TiCu2Ge (titanium copper germanide) (space group P4/mmm, no. 123)
functional: DFT-PBEsol
lowest optical phonon frequency at Γ (imaginary shown as negative): 126.2 1/cm
phonon-limited in-plane resistivity ρab at 300 K: 20.68 μΩ-cm
phonon-induced electrical resistivity in the c direction at 300 K: 24.89 μΩ-cm
e-ph coupling constant: 0.317
electronic MFP λe (T = 300 K): 5.811 nm

inverse perovskite InSc3N, uniaxial ε_[111] = -3%, ε⊥ = 0
functional: PET-MAD-S 1.6 (machine-learned potential)
lowest optical phonon frequency at Γ (imaginary shown as negative): 153.6 1/cm

VMoP2 (vanadium molybdenum phosphide) (space group P-3m1, no. 164)
functional: hybrid DFT (HSE06)
lowest optical phonon frequency at Γ (imaginary shown as negative): 228.9 1/cm

cubic Laves phase Co2La
functional: DFT-PBEsol
lowest optical phonon frequency at Γ (imaginary shown as negative): 107.2 1/cm

Sc3FeO (scandium iron oxide) (space group Pm-3m, no. 221), -1.5% isotropic strain within the (111) plane
functional: DFT (r2SCAN)
lowest optical phonon frequency at Γ (imaginary shown as negative): 122.8 1/cm

B19 IrW, +1.5% biaxial strain parallel to (100), zero out-of-plane strain
functional: hybrid DFT (HSE06)
lowest optical phonon frequency at Γ (imaginary shown as negative): 63.78 1/cm

PdPtGe (palladium platinum germanide) (space group F-43m, no. 216)
functional: PET-OMat-S (machine-learned potential)
lowest optical phonon frequency at Γ (imaginary shown as negative): 143.8 1/cm

linzhiite (FeSi2)
functional: DFT-PBEsol
lowest optical phonon frequency at Γ (imaginary shown as negative): 228.5 1/cm